compound, case, functional, remark, result
H* on Ru(10-15) in the presence of 2.4 adsorbed Me-amd per nm², "1.69 nm² cell, Me-amd: N,N'-dimethylacetamidinate", rev-vdW-DF2, this method missed its lab check on clean surfaces, E_f [reference species: H2(g)] -0.59 eV
H interstitial near the amorphous La2O3/amorphous SiO2 interface, "3.5 Å into the amorphous SiO2 from interface 2, bonded to 1 O at charge +1, bonded to 1 Si at charge -1, Fermi level at the VBM of amorphous La2O3, against H2 molecules", r2SCAN meta-GGA, one site in one model; not checked against measurements, formation energy of the defect with charge q = 0 2.30 eV
interstitial O near the interface of SiO2 on Si0.75Ge0.25(001) strained to Si, "3.7 Å into the amorphous SiO2 from interface 2, bonded to 1 O + 1 Si at charge 0, bonded to 2 Si at charge -2, Fermi level at the VBM of Si0.75Ge0.25, against O2 molecules", r2SCAN meta-GGA, one site in one model; the defect moves or rebonds away from this site; not checked against measurements, formation energy of the defect with charge q = -2 1.18 eV
interstitial O near the interface of Al2O3 on Al0.25Ga0.75N(0001), "0.5 Å into the Al0.25Ga0.75N from interface 1, the Ga face, (0001), of Al0.25Ga0.75N against Al2O3, bonded to 1 Al + 3 Ga at charge +2, bonded to 1 Al + 2 Ga at charge -2, Fermi level at the VBM of Al0.25Ga0.75N, against O2 molecules", HISS, one site in one model; includes a wider rearrangement of the stack; its depth differs with its charge; not checked against measurements, formation energy of the defect with charge q = -1 4.36 eV